DFT results

| Compound | Symmetry | Case | Method | Remark | Result |
|---|---|---|---|---|---|
| BaScLiSSe2 | Cmcm, #63 | biaxial ε∥ = +2%, (100) plane | DFT (r2SCAN) | - | unit-cell parameter a 4.047 Å; unit-cell parameter b 14.04 Å; lattice constant c 10.22 Å; theoretical density 4.337 g/cm3; mean distance to the closest neighbouring atom 2.596 Å; minimum first-shell distance around S 2.363 Å |
| Ge2Pb7C | R3m, #160 | - | HSEsol | - | theoretical electronic band gap 0.00 eV |
| Sc6O | P-31m, #162 | [0001] axis strained uniaxially by -1.5% | DFT-PBEsol | without LO-TO splitting | maximum zone-center phonon frequency (no LO-TO splitting) 381 cm^-1 |
| Nb2CuGe | P4/mmm, #123 | - | DFT (LDA) | - | V/N 14.9 A^3/atom |
| InAl3PSb3 | R3m, #160 | - | mBEEF | - | enthalpy of formation -0.31 eV atom⁻¹ |
| Hf2W2N3 | Imm2 | - | MACE-MPA-0 (machine-learned potential) | - | Hill shear modulus 97.53 GPa; Young's modulus (Voigt–Reuss–Hill average) 260.2 GPa; ν (Hill average) 0.334; longitudinal sound velocity vl (polycrystalline) 5.115 km/s; speed of sound (shear waves, polycrystal) 2.554 km/s; θD from the mean sound velocity 370.9 K |
| Nb5VIn2 | I4/mmm, #139 | - | HISS | - | density of states within about 0.4 eV of the Fermi energy 0.411 states/eV per atom; highest zone-center phonon frequency of the computed cell 264.1 cm^-1; ΔE_mix vs. P4/mmm Nb3In and P4/mmm V3In 10.84 meV per atom |
| Co3Pt6Ni2Pd | P-1 | - | DFT-PBEsol | - | density of states within about 0.4 eV of the Fermi energy 1.263 states/eV per atom; DOS spin polarization near EF -57.05 %; Hill shear modulus 111.5 GPa; Young's modulus (Voigt–Reuss–Hill average) 291.5 GPa; highest zone-center phonon frequency of the computed cell 253.2 cm^-1; largest local spin magnetic moment μ_spin 1.969 Bohr magnetons |
| W2RuIr | I4/mmm, #139 | - | hybrid DFT (HSE06) | - | V/N 14.6 A^3/atom |
| Ga3AsSb2 | I-4m2, #119 | - | optB88-vdW | - | V/N 28.4 A^3/atom |
| Ba4SeSH4 | Cmmm | - | DFT (r2SCAN) | - | enthalpy of formation -1.29 eV atom⁻¹ |
| Y4Au3Li | P4/mmm | -2.4% biaxial strain in the (001) plane | DFT-PBEsol | - | V/N 22.4 A^3/atom |
| Ba3BSbO3 | P63/mmc, #194 | - | hybrid DFT (HSE06) | - | theoretical electronic band gap 2.38 eV |
| Ba3Sr3P3ICl2 | Cm, #8 | biaxial ε∥ = -3.6%, (001) plane | DFT (r2SCAN) | without LO-TO splitting | maximum zone-center phonon frequency (no LO-TO splitting) 265 cm^-1 |
| CsCdSb | P4/nmm | on the lattice of CsCdAs | PET-MAD-S 1.6 (machine-learned potential) | without LO-TO splitting | maximum zone-center phonon frequency (no LO-TO splitting) 156 cm^-1 |
| orthorhombic Cu3Ge | - | under biaxial strain of +3% in the (010) plane, other dimensions fixed | MS1 | - | density of states within about 0.2 eV of the Fermi energy 0.287 states/eV per atom |
| RuNiCu | P4mm, #99 | - | vdW-DF-cx | - | net magnetic moment μ 0.07 μB/atom |
| Ru2PtNi | Cmmm | +2.4% biaxial strain in the (100) plane, other dimensions held | vdW-DF3-opt2 | - | density of states within about 0.2 eV of the Fermi energy 1.624 states/eV per atom; mean Fermi velocity ⟨vF⟩ 3.294 10⁵ m/s; E_strain 27.61 meV per atom; mean in-plane stress (negative in compression) 13.24 GPa |
| PtIn4 | Pm-3m, #221 | - | PET-OMat-S (machine-learned potential) | without LO-TO splitting | maximum zone-center phonon frequency (no LO-TO splitting) 220 cm^-1 |
| LaNiAl3 | I-4m2, #119 | lattice fixed to that of LaNiGa3 | DFT-PBEsol | - | density of states within about 0.2 eV of the Fermi energy 0.561 states/eV per atom |
| In2NAs | R3m, #160 | lattice fixed to that of In2NP | DFT-PBEsol | doubtful | phonon-induced electrical resistivity parallel to the basal plane at 300 K 78.99 μΩ·cm; phonon-limited electrical resistivity ρc at 300 K 160.8 μΩ·cm; electron-phonon coupling strength λ 0.373; electronic mean free path at T = 300 K 6.460 nm |
| Ge5Si3C2 | R3m, #160 | - | HSE03 | - | density of states within about 0.2 eV of the Fermi energy 0.084 states/eV per atom |
| SrBaO4 | C2/m, #12 | - | MVS | - | hole effective mass (harmonic mean over directions) 2.922 m_e |
| RbKPdCl4 | Pmmm, #47 | - | PET-MAD-S 1.6 (machine-learned potential) | - | enthalpy of formation -1.64 eV atom⁻¹ |
| TiMo3C2P2 | P3m1, #156 | - | MACE-MPA-0 (machine-learned potential) | - | C44 171.9 GPa; ν (Hill average) 0.269; longitudinal sound velocity vl (polycrystalline) 7.761 km/s; speed of sound (shear waves, polycrystal) 4.361 km/s; θD from the mean sound velocity 628.3 K |
| Al5P2As3 | Cm, #8 | - | DFT-PBEsol | - | enthalpy of formation -0.49 eV atom⁻¹ |
| YNi2Zn3 | P6/mmm, #191 | - | hybrid DFT (HSE06) | - | V/N 15.4 A^3/atom |
| Ba3Pt3Al2ZnIn3 | Cm, #8 | - | DFT-PBEsol | - | compression modulus 57 GPa |
| Al3InSe4 | Pm-3m, #221 | [110] axis strained uniaxially by -0.8% | hybrid DFT (HSE06) | - | V/N 21.4 A^3/atom |
| B2 ScZn | Pm-3m | - | AM05 | - | theoretical electronic band gap 0.00 eV |
| Cu2ZnIn2Se3S2 | Cm, #8 | - | hybrid DFT (HSE06) | - | V/N 23.2 A^3/atom |
| MoSi5C6 | P3m1 | - | vdW-DF3-opt1 | - | density of states within about 0.4 eV of the Fermi energy 0.188 states/eV per atom |